Relaxed structures from a DFT study of S on C's site at the 30° Shockley partial in C (Fd-3m)

They can include metastable forms and reference structures, such as a clean host or a free molecule. Learned potentials proposed many of the starting structures, and made any amorphous part.

The defect in the dipole's cell (C575S), relaxed in r2SCAN:
576
Lattice="13.4648 -12.3769 0.6472 12.7765 12.3769 -0.4994 0 0 10.0687" pbc="T T T"
C 7.863 5.922 -0.176
C 10.814 3.852 -0.055
C 16.62 4.382 -0.077
C 16.612 5.912 -0.085
C 9.339 6.428 -0.098
C 18.057 6.429 -0.128
C 9.362 7.976 -0.069
C 9.4 1.784 -0.026
C 13.771 1.801 0.006
C 10.847 2.31 -0.019
C 15.207 2.321 -0.017
C 15.18 3.86 -0.046
C 12.269 4.367 -0.042
C 12.262 5.907 -0.046
C 13.717 6.42 -0.043
C 13.729 7.96 -0.024
C 10.841 8.484 -0.018
C 15.178 8.47 -0.036
C 15.204 10.01 0.003
C 8.114 -0.292 0.131
C 9.505 0.238 0.073
C 10.91 10.03 0.053
C 12.362 10.544 0.063
C 8.14 -1.854 0.204
C 6.737 -3.944 0.312
C 6.735 -2.456 0.303
C 19.873 -2.243 0.349
C 5.283 -4.431 0.376
C 19.862 -3.817 0.362
C 3.858 -1.86 0.474
C 21.424 -1.766 0.644
C 3.889 -0.28 0.565
C 2.509 0.252 0.63
C 2.631 1.817 0.745
C 25.893 -0.262 0.782
C 24.474 0.27 0.821
C 4.131 2.319 0.804
C 21.523 -0.216 0.892
C 4.162 3.867 0.86
C 21.671 2.387 1.001
C 21.683 3.909 1.013
C 5.644 4.363 0.973
C 7.123 6.451 1.04
C 20.233 1.901 1.117
C 8.608 3.845 1.138
C 18.788 4.409 1.11
C 18.783 5.928 1.107
C 6.027 -0.437 1.202
C 7.182 1.747 1.153
C 15.944 1.812 1.241
C 8.637 2.297 1.185
C 17.372 2.344 1.198
C 13.003 3.854 1.224
C 17.35 3.879 1.169
C 10.073 4.365 1.182
C 14.45 4.37 1.214
C 10.068 5.911 1.177
C 14.442 5.907 1.208
C 11.534 6.422 1.21
C 15.888 6.421 1.188
C 11.551 7.966 1.235
C 15.895 7.953 1.2
C 13.014 8.478 1.249
C 14.568 -0.255 1.32
C 18.891 -0.203 1.304
C 7.346 0.204 1.35
C 11.652 0.252 1.327
C 15.999 0.269 1.293
C 11.59 1.795 1.263
C 13.033 2.314 1.254
C 13.057 10.023 1.299
C 14.506 10.537 1.294
C 11.755 -10.54 1.396
C 13.21 -10.027 1.393
C 13.24 -8.484 1.432
C 14.702 -7.973 1.445
C 11.783 -4.377 1.445
C 13.227 -3.86 1.431
C 13.189 -2.318 1.395
C 10.281 -1.816 1.413
C 14.63 -1.799 1.382
C 10.222 -0.271 1.356
C 10.351 -7.961 1.474
C 10.352 -6.429 1.48
C 14.711 -6.429 1.459
C 11.798 -5.915 1.458
C 16.175 -5.917 1.486
C 16.163 -4.369 1.47
C 8.884 -3.884 1.494
C 17.627 -3.844 1.505
C 8.857 -2.346 1.462
C 17.592 -2.297 1.451
C 19.058 -1.746 1.491
C 20.219 0.429 1.467
C 19.119 -6.446 1.611
C 7.456 -5.939 1.56
C 7.45 -4.419 1.556
C 6.011 -1.91 1.552
C 20.601 -4.358 1.681
C 4.561 -3.918 1.66
C 4.578 -2.394 1.676
C 22.089 -3.868 1.817
C 4.741 0.214 1.796
C 22.126 -2.322 1.898
C 1.791 -0.27 1.874
C 0.373 0.26 1.913
C 23.634 -1.82 1.954
C 23.747 -0.255 2.062
C 22.362 0.275 2.125
C 4.866 1.767 2.059
C 22.391 1.853 2.208
C 6.385 2.25 2.301
C 6.385 3.827 2.283
C 20.958 4.421 2.294
C 7.858 5.923 2.34
C 19.503 2.447 2.362
C 19.502 3.934 2.354
C 7.859 4.358 2.355
C 16.622 4.382 2.439
C 16.613 5.913 2.432
C 9.331 6.432 2.417
C 18.059 6.429 2.39
C 9.344 7.985 2.445
C 18.113 0.289 2.519
C 9.392 1.782 2.494
C 13.773 1.801 2.521
C 18.091 1.85 2.453
C 10.843 2.308 2.499
C 15.209 2.322 2.498
C 10.812 3.851 2.462
C 15.181 3.86 2.47
C 12.268 4.366 2.475
C 12.261 5.907 2.47
C 13.717 6.421 2.473
C 13.73 7.961 2.492
C 10.823 8.488 2.495
C 15.183 8.472 2.48
C 15.217 10.015 2.517
C 13.916 -10.55 2.638
C 12.447 -1.805 2.642
C 12.396 -0.26 2.592
C 16.717 -0.24 2.571
C 9.465 0.24 2.603
C 13.827 0.258 2.57
C 10.861 10.032 2.556
C 12.336 10.546 2.573
C 11.05 -10.016 2.681
C 15.388 -10.035 2.658
C 11.07 -8.478 2.713
C 15.424 -8.492 2.705
C 12.52 -7.968 2.701
C 12.525 -6.428 2.712
C 13.978 -5.916 2.712
C 9.614 -4.389 2.74
C 13.962 -4.374 2.698
C 11.05 -3.867 2.704
C 15.413 -3.858 2.704
C 11.016 -2.326 2.67
C 15.369 -2.315 2.658
C 8.117 -1.836 2.726
C 16.815 -1.788 2.659
C 8.023 -0.301 2.659
C 16.898 -7.987 2.751
C 8.183 -6.44 2.796
C 16.908 -6.435 2.765
C 9.626 -5.921 2.752
C 18.379 -5.921 2.83
C 18.373 -4.359 2.807
C 6.718 -3.901 2.834
C 6.703 -2.355 2.825
C 5.28 -4.422 2.894
C 19.853 -3.828 2.881
C 19.849 -2.262 2.855
C 3.893 -1.859 2.988
C 21.396 -1.78 3.144
C 3.994 -0.301 3.069
C 2.556 0.247 3.129
C 20.264 0.423 3.178
C 25.874 -0.263 3.306
C 21.579 -0.229 3.343
C 24.451 0.265 3.346
C 2.642 1.811 3.256
C 4.136 2.311 3.317
C 4.163 3.862 3.374
C 20.252 1.896 3.541
C 21.676 2.389 3.499
C 21.685 3.91 3.525
C 5.644 4.36 3.488
C 18.787 4.409 3.637
C 18.783 5.928 3.632
C 7.119 6.449 3.557
C 18.948 -0.204 3.746
C 7.16 1.739 3.68
C 8.631 2.29 3.704
C 17.367 2.345 3.715
C 8.604 3.841 3.655
C 13.003 3.854 3.741
C 17.348 3.879 3.689
C 10.071 4.364 3.698
C 14.449 4.37 3.731
C 10.066 5.912 3.691
C 14.441 5.906 3.725
C 11.532 6.423 3.723
C 15.887 6.42 3.705
C 11.548 7.967 3.747
C 15.893 7.951 3.718
C 14.557 -0.255 3.841
C 11.655 0.252 3.836
C 15.985 0.27 3.814
C 11.591 1.796 3.778
C 15.939 1.814 3.76
C 13.033 2.314 3.77
C 13.012 8.478 3.761
C 13.051 10.022 3.805
C 14.506 10.537 3.801
C 11.747 -10.544 3.917
C 13.205 -10.028 3.913
C 13.237 -8.486 3.95
C 13.222 -3.861 3.947
C 13.179 -2.319 3.908
C 17.561 -2.294 3.95
C 10.283 -1.816 3.924
C 14.609 -1.801 3.892
C 10.229 -0.27 3.863
C 7.269 0.202 3.935
C 10.35 -7.961 3.99
C 14.699 -7.975 3.963
C 10.351 -6.43 3.998
C 14.707 -6.431 3.976
C 11.796 -5.915 3.975
C 16.169 -5.919 4.003
C 11.78 -4.378 3.962
C 16.153 -4.371 3.984
C 8.885 -3.885 4.006
C 17.613 -3.846 4.016
C 8.86 -2.346 3.974
C 19.039 -1.745 3.975
C 19.115 -6.45 4.128
C 7.456 -5.94 4.07
C 7.451 -4.42 4.064
C 20.586 -4.36 4.198
C 4.557 -3.921 4.183
C 4.568 -2.401 4.212
C 5.986 -1.907 4.162
C 22.074 -3.864 4.341
C 22.096 -2.319 4.43
C 1.8 -0.271 4.377
C 4.661 0.22 4.38
C 0.38 0.258 4.417
C 23.605 -1.818 4.476
C 5.971 -0.434 4.526
C 23.692 -0.254 4.596
C 4.844 1.776 4.588
C 22.247 0.287 4.657
C 22.351 1.846 4.728
C 6.378 2.261 4.822
C 6.382 3.829 4.801
C 20.96 4.41 4.811
C 19.531 2.343 4.875
C 19.52 3.889 4.868
C 7.86 4.356 4.87
C 7.862 5.916 4.852
C 16.612 5.912 4.949
C 9.336 6.43 4.931
C 18.057 6.429 4.907
C 18.185 0.313 5.013
C 9.401 1.784 5.008
C 13.769 1.801 5.039
C 18.105 1.837 4.958
C 10.846 2.31 5.015
C 15.205 2.322 5.015
C 10.814 3.852 4.978
C 15.179 3.86 4.988
C 12.269 4.367 4.991
C 16.62 4.382 4.956
C 12.261 5.908 4.986
C 13.716 6.42 4.989
C 9.354 7.982 4.958
C 13.728 7.96 5.007
C 10.832 8.486 5.006
C 15.177 8.47 4.996
C 15.202 10.01 5.034
C 16.759 -1.791 5.146
C 12.389 -0.261 5.111
C 16.735 -0.24 5.067
C 9.505 0.238 5.107
C 13.819 0.258 5.088
C 10.882 10.03 5.063
C 12.347 10.545 5.079
C 13.919 -10.551 5.151
C 11.034 -10.024 5.2
C 15.39 -10.037 5.173
C 11.062 -8.483 5.23
C 15.423 -8.494 5.22
C 12.516 -7.971 5.218
C 12.522 -6.431 5.229
C 13.974 -5.918 5.229
C 13.957 -4.376 5.214
C 11.049 -3.867 5.223
C 15.402 -3.859 5.217
C 11.014 -2.326 5.189
C 15.34 -2.312 5.158
C 8.14 -1.854 5.239
C 12.445 -1.805 5.161
C 8.115 -0.292 5.166
C 16.897 -7.99 5.267
C 8.18 -6.441 5.313
C 16.904 -6.439 5.281
C 9.624 -5.922 5.269
C 18.372 -5.925 5.344
C 9.611 -4.389 5.258
C 18.357 -4.365 5.319
C 6.737 -3.944 5.347
C 6.736 -2.456 5.338
C 19.735 -2.248 5.315
C 5.283 -4.431 5.411
C 19.82 -3.825 5.385
C 3.857 -1.86 5.507
C 3.889 -0.281 5.598
C 21.374 -1.769 5.73
C 2.508 0.251 5.663
C 25.886 -0.263 5.809
C 24.466 0.265 5.85
C 2.631 1.816 5.779
C 4.131 2.319 5.839
C 21.5 -0.23 5.943
C 4.161 3.865 5.895
C 21.663 2.378 6.034
C 21.679 3.904 6.046
C 5.644 4.362 6.006
C 18.787 4.407 6.145
C 18.783 5.927 6.142
C 7.13 6.441 6.064
C 6.027 -0.437 6.237
C 7.183 1.747 6.187
C 20.222 1.89 6.151
C 8.638 2.296 6.22
C 17.369 2.342 6.229
C 8.609 3.845 6.172
C 17.349 3.877 6.202
C 10.073 4.365 6.215
C 14.45 4.37 6.248
C 10.07 5.912 6.208
C 14.441 5.907 6.242
C 11.535 6.424 6.241
C 15.888 6.421 6.222
C 15.894 7.953 6.233
C 18.835 -0.199 6.302
C 15.991 0.27 6.323
C 11.59 1.795 6.298
C 15.941 1.812 6.274
C 13.033 2.313 6.289
C 13.003 3.854 6.258
C 11.553 7.967 6.264
C 13.014 8.479 6.278
C 13.053 10.022 6.324
C 14.504 10.537 6.322
C 11.751 -10.544 6.428
C 13.207 -10.029 6.426
C 13.184 -2.318 6.431
C 17.472 -2.3 6.424
C 10.282 -1.816 6.448
C 14.617 -1.799 6.413
C 18.809 -1.739 6.355
C 10.223 -0.271 6.391
C 14.562 -0.254 6.354
C 7.346 0.204 6.385
C 11.652 0.252 6.362
C 13.238 -8.487 6.466
C 10.348 -7.964 6.508
C 14.699 -7.976 6.479
C 10.35 -6.431 6.515
C 14.705 -6.433 6.493
C 11.796 -5.916 6.492
C 16.165 -5.922 6.519
C 11.781 -4.378 6.481
C 16.145 -4.377 6.501
C 8.884 -3.884 6.529
C 13.224 -3.861 6.466
C 17.592 -3.848 6.522
C 8.858 -2.346 6.497
C 20.2 0.406 6.509
C 19.117 -6.448 6.642
C 7.456 -5.94 6.595
C 7.45 -4.419 6.591
C 6.011 -1.91 6.586
C 20.611 -4.376 6.697
C 4.561 -3.918 6.694
C 4.577 -2.394 6.71
C 4.74 0.214 6.83
C 22.113 -3.87 6.86
C 1.79 -0.27 6.905
C 0.372 0.259 6.944
C 22.211 -2.324 6.966
C 23.667 -1.824 6.985
C 23.754 -0.255 7.095
C 4.866 1.768 7.093
C 22.368 0.279 7.16
C 22.392 1.852 7.239
C 6.386 2.25 7.336
C 6.386 3.828 7.317
C 20.958 4.418 7.329
C 19.503 2.44 7.398
C 19.502 3.929 7.389
C 7.861 4.358 7.389
C 7.865 5.922 7.373
C 18.059 6.429 7.424
C 18.1 0.292 7.548
C 9.392 1.783 7.529
C 18.088 1.849 7.488
C 10.844 2.308 7.534
C 15.209 2.321 7.534
C 10.813 3.851 7.496
C 15.182 3.859 7.505
C 12.269 4.367 7.509
C 16.623 4.38 7.474
C 12.262 5.908 7.504
C 16.614 5.912 7.466
C 9.341 6.429 7.452
C 13.717 6.421 7.507
C 9.366 7.979 7.482
C 13.731 7.962 7.525
C 10.842 8.486 7.531
C 15.183 8.472 7.513
C 15.215 10.015 7.549
C 12.397 -0.26 7.628
C 16.707 -0.239 7.606
C 9.466 0.24 7.638
C 13.828 0.258 7.606
C 13.773 1.801 7.557
C 10.902 10.03 7.597
C 12.354 10.544 7.607
C 13.916 -10.55 7.671
C 11.05 -10.017 7.714
C 15.388 -10.035 7.692
C 11.07 -8.478 7.747
C 15.423 -8.492 7.739
C 12.52 -7.968 7.735
C 12.524 -6.429 7.747
C 13.977 -5.916 7.747
C 13.961 -4.374 7.735
C 11.051 -3.867 7.74
C 15.411 -3.857 7.741
C 11.018 -2.326 7.707
C 15.36 -2.313 7.7
S 19.973 -2.111 7.711
C 12.45 -1.805 7.681
C 16.791 -1.784 7.685
C 8.023 -0.3 7.694
C 16.899 -7.986 7.785
C 8.182 -6.441 7.83
C 16.907 -6.434 7.798
C 9.626 -5.922 7.786
C 9.614 -4.39 7.775
C 18.37 -4.352 7.832
C 8.117 -1.836 7.761
C 18.379 -5.921 7.86
C 5.28 -4.422 7.928
C 6.717 -3.901 7.868
C 19.874 -3.896 7.896
C 6.702 -2.355 7.859
C 3.892 -1.859 8.021
C 3.994 -0.3 8.102
C 2.556 0.247 8.163
C 20.278 0.41 8.207
C 21.658 -1.773 8.313
C 25.882 -0.262 8.34
C 2.643 1.812 8.29
C 21.634 -0.221 8.403
C 24.462 0.267 8.381
C 4.136 2.312 8.351
C 4.165 3.865 8.409
C 21.681 2.391 8.533
C 5.647 4.363 8.522
C 20.261 1.892 8.576
C 21.687 3.911 8.559
C 7.131 6.451 8.593
C 7.16 1.74 8.714
C 8.631 2.291 8.739
C 8.605 3.842 8.691
C 17.35 3.877 8.726
C 10.073 4.363 8.733
C 18.788 4.408 8.672
C 10.07 5.91 8.728
C 18.783 5.928 8.666
C 15.887 6.42 8.739
C 18.943 -0.177 8.795
C 11.592 1.796 8.813
C 15.942 1.812 8.798
C 13.034 2.314 8.805
C 17.37 2.342 8.754
C 13.004 3.854 8.775
C 14.45 4.37 8.765
C 14.441 5.906 8.76
C 11.536 6.422 8.76
C 11.557 7.965 8.785
C 15.893 7.951 8.752
C 13.017 8.478 8.798
C 13.06 10.022 8.845
C 14.51 10.537 8.838
C 13.208 -10.026 8.947
C 14.625 -1.799 8.939
C 10.23 -0.27 8.898
C 14.563 -0.255 8.882
C 11.656 0.252 8.871
C 15.99 0.268 8.854
C 11.751 -10.542 8.95
C 13.239 -8.484 8.984
C 10.352 -7.96 9.024
C 14.702 -7.972 8.997
C 10.353 -6.429 9.032
C 14.71 -6.428 9.011
C 11.798 -5.914 9.01
C 16.176 -5.914 9.038
C 11.783 -4.377 8.999
C 16.164 -4.365 9.02
C 8.885 -3.885 9.04
C 13.226 -3.86 8.985
C 8.86 -2.346 9.008
C 13.188 -2.318 8.951
C 17.589 -2.288 8.993
C 10.284 -1.816 8.96
C 7.269 0.202 8.969
C 7.456 -5.94 9.104
C 7.45 -4.42 9.098
C 17.635 -3.837 9.054
C 19.037 -1.692 9.071
C 19.121 -6.443 9.162
C 20.618 -4.351 9.237
C 4.557 -3.921 9.217
C 4.567 -2.401 9.246
C 5.985 -1.906 9.196
C 22.121 -3.867 9.384
C 1.803 -0.271 9.413
C 4.66 0.22 9.414
C 22.241 -2.317 9.512
C 23.685 -1.821 9.547
C 0.384 0.259 9.453
C 5.971 -0.433 9.56
C 23.721 -0.249 9.64
C 4.845 1.777 9.622
C 22.277 0.309 9.696
C 22.365 1.858 9.765
C 6.383 3.832 9.835
C 20.962 4.412 9.845
C 6.378 2.262 9.856
C 19.538 2.345 9.911
C 19.523 3.891 9.902
C 7.86 4.359 9.907
C 18.114 1.838 10.005
C 12.391 -0.261 10.146
C 16.758 -0.239 10.114
C 13.823 0.257 10.125
C 18.2 0.312 10.069
C 13.921 -10.55 10.186
C 11.042 -10.017 10.235
C 15.392 -10.035 10.207
C 11.015 -2.325 10.224
C 15.38 -2.311 10.215
C 12.448 -1.805 10.198
C 16.832 -1.782 10.214
C 11.067 -8.478 10.265
C 15.426 -8.491 10.254
C 12.52 -7.968 10.253
C 16.901 -7.986 10.301
C 8.181 -6.44 10.347
C 12.526 -6.428 10.264
C 16.911 -6.432 10.316
C 9.625 -5.921 10.304
C 13.98 -5.914 10.264
C 9.612 -4.388 10.292
C 13.966 -4.372 10.251
C 11.05 -3.866 10.257
C 15.421 -3.854 10.258
C 18.384 -5.918 10.38
C 18.383 -4.352 10.358
